Simulation summary

Sc2BiSb (P3m1), 2 + 2 superlattice by vdW-DF-cx -> DOS near EF (about ±0.4 eV) 0.267 states/eV per atom
ZrPdGa (P63/mmc) by HSE06 hybrid DFT -> DOS near EF (about ±0.4 eV) 0.437 states/eV per atom
rhombohedral TiNi4 (R-3m, #166) by DFT-LDA -> DOS near EF (about ±0.4 eV) 1.479 states/eV per atom, degree of spin polarisation around EF -30.94 %, maximum atom-resolved spin moment 0.518 μB
tetragonal ordered Mg0.5Cd0.5CoNiIn (P-4m2, #115), 1 + 1 superlattice by WC -> DOS near EF (about ±0.4 eV) 0.720 states/eV per atom, degree of spin polarisation around EF -10.72 %, maximum atom-resolved spin moment 0.414 μB
cubic Mn2VSi (F-43m, #216) by DFT-LDA -> DOS near EF (about ±0.4 eV) 1.355 states/eV per atom, degree of spin polarisation around EF 27.64 %, maximum atom-resolved spin moment 1.082 μB
monoclinic Cr2CN (C2/m, #12), 2 + 2 superlattice by r2SCAN meta-GGA -> DOS near EF (about ±0.4 eV) 0.525 states/eV per atom
orthorhombic IrRhSi2 (Pmn2_1, #31), 2 + 2 superlattice by DFT-LDA -> DOS near EF (about ±0.4 eV) 0.335 states/eV per atom
hexagonal Sn (P6/mmm, #191) by rSCAN -> DOS near EF (about ±0.4 eV) 0.457 states/eV per atom
monoclinic TiRh2 (C2/m, #12) by DFT (PBEsol) -> DOS near EF (about ±0.4 eV) 0.742 states/eV per atom
NbNiPt (Pmmm), 1 + 1 superlattice by HSE06 hybrid DFT -> DOS near EF (about ±0.4 eV) 0.482 states/eV per atom
orthorhombic Pt5Cd (Cmmm, #65) by r2SCAN meta-GGA -> DOS near EF (about ±0.4 eV) 0.848 states/eV per atom
ZnCrN2 (P63mc) by DFT-LDA -> DOS near EF (about ±0.4 eV) 0.129 states/eV per atom
Hf3Zr3FeSe2 (P-62m), 1 + 1 superlattice by DFT-LDA -> DOS near EF (about ±0.4 eV) 0.791 states/eV per atom
Ti6TaNb (Pmm2), 1 + 1 superlattice by r2SCAN meta-GGA -> DOS near EF (about ±0.4 eV) 1.226 states/eV per atom
Sc4CuAuZnAl (R3m), 1 + 1 superlattice by HSE06 hybrid DFT -> DOS near EF (about ±0.4 eV) 0.521 states/eV per atom
hexagonal Fe2Co2PtNi (P6/mmm, #191), 2 + 2 superlattice by DFT (PBEsol) -> DOS near EF (about ±0.4 eV) 1.116 states/eV per atom, degree of spin polarisation around EF -18.24 %, maximum atom-resolved spin moment 2.109 μB, orbital contribution to the magnetic moment of the most magnetic element 0.042 μB